First-principles data

non-crystalline Ga-Zn oxide of metal composition Ga:Zn = 1:5, O atom (bonded to 4 Zn; 3.57 Å from the defect) at interstitial H (charge -1; as H on metal; nearest metals Zn at 1.6 Å, Zn at 1.8 Å, Zn at 3.0 Å, Zn at 3.0 Å and Zn at 3.2 Å) | DFT-r2SCAN (remark: not checked against measurements; a learned potential made the glass; usually not the lowest form at this charge; without the cell's charged background, about 0.2 eV higher per unit of positive charge; with the core hole its sign may differ) | ΔEB(O 1s, initial state) with respect to the pristine-film O average: -0.28 eV | O 1s binding energy shift in the initial-state approximation, relative to the same atom without the defect: -0.05 eV
amorphous Ga-Zn oxide (Ga:Zn = 1:1), O atom (bonded to 2 Ga and 1 Zn; 3.68 Å from the defect) at interstitial H (charge -1; as a hydroxyl; nearest metals Ga at 2.5 Å, Zn at 2.6 Å, Zn at 2.8 Å, Zn at 2.8 Å and Ga at 3.1 Å) | DFT-r2SCAN (remark: not checked against measurements; a learned potential made the glass; metals trap two of the electrons; includes a lasting rearrangement of the glass; without the cell's charged background, about 0.2 eV higher per unit of positive charge; with the core hole its sign may differ) | ΔEB(O 1s, initial state) with respect to the pristine-film O average: 0.32 eV | O 1s binding energy shift in the initial-state approximation, relative to the same atom without the defect: 0.08 eV
amorphous phase of In-Ga-Zn-O with 2:3:1 cation stoichiometry, O atom (of a hydroxyl; neighbours Ga at 2.00 Å (which has 5 O), In at 2.14 Å (6 O); H at 1.022 Å; 1.02 Å from the defect) at interstitial H (charge -1; as a hydroxyl; nearest metals In at 2.3 Å, Ga at 2.5 Å, Ga at 2.6 Å, Ga at 2.7 Å and Zn at 3.0 Å) | DFT-r2SCAN (remark: not checked against measurements; a learned potential made the glass; metals trap two of the electrons, and in HSE06 such forms are almost never as stable as charge +1; includes a lasting rearrangement of the glass; without the cell's charged background, about 0.2 eV higher per unit of positive charge; with the core hole its sign may differ) | ΔEB(O 1s, initial state) with respect to the pristine-film O average: -0.39 eV | O 1s binding energy shift in the initial-state approximation, relative to the same atom without the defect: 0.41 eV